α-Al2O3 (space group R-3c), C on Al's site, net spin 0 μB at charge +1 and 1 μB at charge 0 by HISS + one-dimensional multiphonon theory with HSE06 coupling (remark: such values missed their lab check badly, and real capture can be far faster) => direct multiphonon capture cross-section at 300 K (hole capture at charge 0) 2.6e-22 cm²
monoclinic zirconium oxide (space group P2_1/c, No. 14), N dopant on an O site (N_O), O site, CN = 4 (Zr), d_avg = 2.21 Å, M = 1 μB (q = 0), 0 μB (q = -1), metastable at q = 0 by HSE06 hybrid DFT (remark: one charge is never the lowest (negative U)) => mass-weighted displacement ΔQ between the charge states (0/-1) 2.39 amu^½ Å, largest displacement of an atom between the charge states (0/-1) 0.17 Å
TS of W–O bond cleavage by OH⁻ in water, for the WO2(OH)–OWO2OH cluster model of WO3, 2 further explicit waters, etchant at 1 mol/L, hydrolysis; at this point: W-O breaks by B3LYP-D4/C-PCM => magnitude of the imaginary frequency 46 cm-1
AlN with dual cation substitution by Ca (16.7%) and Hf (16.7%) in the layered-hexagonal (h-BN-type) phase, layers held planar, in-plane cell vectors of the wurtzite phase's (0001) plane scaled by -1% biaxial strain, one special quasi-random Al32Ca8Hf8N48 cell by DFT-LDA (remark: not checked against measurements) => energy relative to the wurtzite film 330.8 meV per formula unit
diamond-cubic Ge (space group Fd-3m), S on Ge's site next to Sn on Ge's site, in its lowest form at each charge by DD-r2SCAN => lowest principal value of the elastic dipole (positive if it expands the crystal) (charge 0) 0.7 eV, middle principal value of the elastic dipole (positive if it expands the crystal) (charge 0) 3.0 eV, highest principal value of the elastic dipole (positive if it expands the crystal) (charge 0) 14.3 eV
reaction Ru(CH2CHCHCH2)(PhEt)* → Ru(CH2CHCHCH)(PhEt)* + H* on Ru(10-11), PhEt: ethylbenzene by harmonic transition-state theory on r2SCAN+rVV10//rev-vdW-DF2 (remark: the same calculation in rev-vdW-DF2 missed its lab check on barriers; an adsorbate's ring lies on the surface, and has nearly left its metal) => log10 of the forward rate constant in s⁻¹ (200 °C) 10.5, log10 of the forward rate constant in s⁻¹ (300 °C) 11.0, log10 of the forward rate constant in s⁻¹ (400 °C) 11.3
CuAu-I ordered InGaAs2 (space group P-4m2, No. 115), Be–Si complex (Be_Ga–Si_In), ordered alloy, lowest-energy configuration for each charge state by r2SCAN meta-GGA (remark: not checked against measurements) => lowest principal value of the elastic dipole (positive if it expands the crystal) (charge 0) -12.2 eV, middle principal value of the elastic dipole (positive if it expands the crystal) (charge 0) -10.8 eV, highest principal value of the elastic dipole (positive if it expands the crystal) (charge 0) -10.7 eV
aqueous cleavage of the Si-Sb bond of Si(OH)3-SbH2 (a cluster model of antimony-doped silicon) by HF, 1 M etchant, 3 more waters treated explicitly, associative channel by ωB97M-V/SMD//B3LYP-D4 (remark: this method missed its lab check) => Gibbs energy of the product complex relative to the separated reactants (25 °C) -92.4 kJ/mol
Mg3CdTe4 (space group P-43m, No. 215), O dopant on a Te site (O_Te), ordered alloy, under the most favorable growth conditions for the defect, Δμ_O = -5.03 eV and Δμ_Te = -1.03 eV relative to the elemental phases by r2SCAN+rVV10 with HSE06 band edges (remark: not checked against measurements) => formation energy with Fermi level at valence band top (charge +1) 2.17 eV, formation energy with Fermi level at valence band top (charge 0) 2.25 eV, formation energy with Fermi level at valence band top (charge -1) 4.75 eV, formation energy with Fermi level at valence band top (charge -2) 7.37 eV, formation energy with Fermi level in mid gap 2.25 eV
hafnon (hafnium(IV) silicate), P–P complex (P_Si–P_Si), charge 0, atom: O with 1 P at 1.55 Å and 2 Hf at 2.22 to 2.34 Å, 1.5 Å from the defect by r2SCAN meta-GGA => Bader charge of O (ground state) -1.49 e, change in the Bader charge of O (from the perfect crystal) -0.01 e
titanium(III) nitride (TiN) (space group Fm-3m, No. 225), Cl adatom on the (100) surface, unreconstructed vicinal (501) face with terraces 10.5 Å across, ledges along [010] decorated with one Cl per 8.4 Å, each binding to 1 Ti in the edge row and 1 Ti at the foot of the ledge by DFT (PBEsol) => height above the unrelaxed step edge 0.45 Å, offset from the unrelaxed step edge towards the lower terrace 2.21 Å, shortest Cl-Ti distance 2.44 Å
interstitial O near the a-ZrO2/a-Al2O3 interface, depth 1.2 Å in a-Al2O3 from interface 2, q = 0: 1 Al, 1 O and 1 Zr neighbours, q = -2: 2 Al and 1 Zr neighbours by r2SCAN meta-GGA (remark: one site in one model; shallow levels aren't counted; the defect moves or rebonds away from this site; its depth differs with its charge) => stable charge with the Fermi level at the VBM of amorphous ZrO2 0.00 e, stable charge with the Fermi level at the CBM of amorphous ZrO2 -2 e
amorphous HfO2 surface at a coverage of 6.7 F atoms per nm², surface O atom (bonded to O and 3 Hf; 4.7 Å below the adsorbate-free surface's top heavy atom; one of 2 alike) beside reacted ClF3 (split into ClF2 (on Hf) and F (on Hf)), coverage 0.84 × 10¹⁴ cm⁻² by r2SCAN on r2SCAN+rVV10 geometries (remark: one small patch, and a learned potential made the glass; the surface is metastable, as it has a lower form; other products may be lower; less sure, as electrons probably drifted into a level that the hole pulls down) => Bader charge of O (with the core hole, counting its charge) -0.42 e
silyl-transfer reaction MoBr4 + SiH2Cl2 → Mo(SiHCl2)Br3 + HBr in the gas phase by r2SCAN-D4//ωB97X-D3(BJ) (ωB97X-V for some structures) (remark: not checked against measurements) => activation enthalpy at 298 K (from separated reactants, triplet path) 115.9 kJ/mol
disilicon dinitride oxide (Si2N2O) (space group Cmc2_1, No. 36), C–C complex (C_N–C_N), charge 0, spin 1, about C1 symmetry, nucleus: N with 3 Si at 1.72 to 1.73 Å, 2.83 Å from the atom with the most spin by PBEsol on HSE06 geometries => isotropic ¹⁴N hyperfine coupling a 3.66 MHz, axial ¹⁴N hyperfine coupling b (A∥ = a + 2b) 1.00 MHz, quadrupole coupling eQVzz/h of ¹⁴N -1.94 MHz, net spin on the atom (in its Voronoi cell) 0.041 electrons
amorphous InGaZnO4 surface model (OH coverage = 6.9 nm⁻²), band of the Ga-O stretch of OH bonded to Ga (the higher in wavenumber of 2 such; one mode per cell) at the reacting site before the step O-H* + MoO2Cl2 → O-MoO2Cl* + HCl, lateral cell size 1.2 nm² by rev-vdW-DF2 (remark: one small patch, and a learned potential made the glass) => mean length of the stretching bonds 1.807 Å
Mo3Al (space group Pm-3n, No. 223), Ti dopant on an Al site (Ti_Al) by optB86b-vdW on r2SCAN geometries (remark: not checked against measurements) => solution energy (against bulk Ti and bulk Al) 0.78 eV
initially bare Si(100), with buckled dimers (p(2×2)), after adsorbing 1.7 I per nm², reaction HI(g) → I(surface) + 1/2 H2(g), 1.18 nm² cell by r2SCAN+rVV10 (remark: this method missed its lab check on metals) => mean reaction energy (from zero up to this coverage) -1.99 eV
SiO2/Si(001) under 1.5% biaxial compressive strain, O atom (bonded to 2 Si at 1.65 to 1.68 Å with an angle of 137°; 2.9 Å from the defect's centre; 0.5 Å into the Si from the interface) at a Si vacancy (charge 0; 2.1 Å into the Si from the interface) in a stack by r2SCAN ΔSCF on HSE06 geometries (remark: atoms' shifts narrowly missed their lab check; one small model of the interface) => core-level O 1s binding-energy shift (relative to the same atom without the defect) -0.24 eV
molybdenum monocarbide (MoC) (space group P-6m2, No. 187), brittle cleavage parallel to the (10-10) crystallographic plane, WC-type, stepped cleavage, 5.64 × 5.82 Å surface cell by RPBE on rescaled r2SCAN geometries (remark: not checked against measurements) => relaxed work of separation (both faces together, for the lowest structure found in r2SCAN) 5.14 J/m²
aqueous half-reaction [TiOF4]²⁻ + H2O + H⁺ + e⁻ ⇌ [TiF4(OH)(H2O)]²⁻ by ωB97M-V/SMD//B3LYP-D4 with 12 explicit outer waters (remark: the method's mean absolute error on like measurements is 0.19 V) => standard reduction potential vs SHE -0.08 V
F-43m ZnTe host with antimony incorporated at 3.12% of the tellurium lattice positions (5.6×10²⁰ cm⁻³), ordered neutral dopants, r2SCAN+rVV10 lattice parameters of the pristine host, spin-orbit coupling neglected by LAK on r2SCAN geometries (remark: not checked against measurements) => Fermi level below the valence band edge (undoped host with as many holes in jellium) 0.161 eV
amorphous In-Ga-Zn-O (In:Ga:Zn = 2:3:1), O atom (bonded to 2 In and 2 Zn; 3.52 Å from the defect) at interstitial H (charge +1; as a hydroxyl; nearest metals Ga at 2.6 Å, Ga at 2.6 Å, In at 2.7 Å, Zn at 2.8 Å and Ga at 2.8 Å) by r2SCAN meta-GGA (remark: such values missed their lab check; a learned potential made the glass; includes a lasting rearrangement of the glass) => quadrupole coupling C_Q of ¹⁷O -1.82 MHz, field-gradient asymmetry η 0.67
RuTi (space group Pm-3m, No. 221), Ta diffusing by the vacancy mechanism, begun from Ta on an Ru site and an Ru vacancy, lowest pair configuration with Ta relocated to an Ti site by optB86b-vdW on r2SCAN geometries (remark: not checked against measurements; the host rearranges differently round the pair and the lone vacancy) => solute-vacancy binding energy (positive if they attract) -0.52 eV
Co(tmeda)Cl2 adsorbed on Co/Si-terminated CoSi(100) precovered with 10.2 H per nm², 1.56 nm² cell, tmeda: tetramethylethylenediamine by rev-vdW-DF2 => Co-N bond length within the adsorbate 2.27 Å, longest Co-Cl bond length within the adsorbate 2.42 Å
amorphous ternary oxide containing indium and zinc in a mole ratio of 1 to 2, O atom (bonded to 2 In and 2 Zn; 3.73 Å from the defect) at an O vacancy holding two H (charge +2; as one H on metal and a hydroxyl; the missing O was bonded to 2 In and 2 Zn; nearest metals In at 2.1 Å, Zn at 2.1 Å, Zn at 2.4 Å, In at 2.8 Å and Zn at 3.0 Å) by r2SCAN meta-GGA (remark: not checked against measurements; a learned potential made the glass; without the cell's charged background, about 0.2 eV higher per unit of positive charge; with the core hole its sign may differ) => initial-state O 1s binding-energy shift (relative to its element's mean in the defect-free film) 0.09 eV, initial-state O 1s binding-energy shift (relative to the same atom without the defect) -0.04 eV
intermediate in the aqueous oxidation of the Si-H bond of Si(SiH3)F2-H (a cluster model of silicon) by ClO⁻, 3 further explicit waters, etchant at 1 mol/L, multistep oxidation; at this point: adduct by ωB97M-V/SMD//B3LYP-D4 => Si-H Wiberg bond order (bond to the leaving group) 0.86, intrinsic atomic orbital charge on the central Si 1.32 e, intrinsic atomic orbital charge on the leaving H -0.22 e, Si-O Wiberg bond order (new bond) 0.50
amorphous In-Ga-Zn-O (In:Ga:Zn = 1:2:1), O atom (neighbours Ga at 1.85 Å (which has 4 O), Ga at 2.08 Å (5 O), In at 2.12 Å (5 O); 2.16 Å from the defect) at an O vacancy (charge +2; the missing O was bonded to 1 In and 3 Ga; nearest metals In at 2.0 Å, Ga at 2.3 Å, Ga at 2.3 Å, Ga at 2.6 Å and Ga at 3.4 Å) by LAK with a full core hole on r2SCAN geometries (remark: such values missed their lab check; a learned potential made the glass; includes a lasting rearrangement of the glass) => shift of the onset of the O K-edge absorption (relative to the same atom without the defect) -0.81 eV, shift of the centroid of the O K-edge absorption (relative to the same atom without the defect) -0.38 eV
SnS-type monolayer of SnSiSe2 (Si and Se above, Sn and Se below), structural relaxation initialized in a polar state by r2SCAN meta-GGA (remark: not checked against measurements; another form is lower than the polar one) => lattice constant along the armchair axis 4.949 Å, lattice constant along the zigzag axis 3.774 Å, thickness between its outer atomic planes 2.76 Å, polar displacement of the metals along the armchair axis 0.702 Å, electrostatic potential step (vacuum above minus below) -0.883 V
GaN(0001), with OH on three in four of the top Ga atoms and H2O on the rest, reaction O-H* + ZnEt2 → O-ZnEt* + C2H6 (first ligand exchange), 1.05 nm² slab cell by RPBE//r2SCAN+rVV10 (remark: r2SCAN+rVV10 missed its lab check on barriers; a higher saddle may lie on the way; other bonds change too; the polar slab has an unscreened field; the saddle covers only a later part of the step; the saddle covers only part of the step) => reverse barrier (from the adsorbed products) 0.22 eV
Pca2₁ HfO2 with 6.25% Na on cation sites, compensated by vacancies on 4.69% of O sites, stress-free, single Hf30Na2O61 special quasirandom structure, lowest-barrier path found without constraints for polarization reversal in 32 formula units by r2SCAN meta-GGA (remark: not checked against measurements; the path passes a structure below both polar states) => switching barrier 9.2 meV per formula unit
amorphous Ga2O3, Ga atom (bonded to 6 O at 1.95 to 2.13 Å), non-defective cell, melt-quench realization 8 by LAK on r2SCAN geometries (remark: such values missed their lab check; a learned potential made the glass) => quadrupole coupling C_Q of ⁷¹Ga 15.6 MHz